Compound	System	Functional	Remark	E_ads (negative for stable adsorption) [eV]
WF6 adsorbed on α-cristobalite SiO2(101) with 4.9 Si-CH3 per nm²	coverage 0.61 per nm², intact	HSE06-D3//r2SCAN+rVV10	not checked against measurements; at best metastable, as a reacted form is lower in r2SCAN+rVV10	-0.32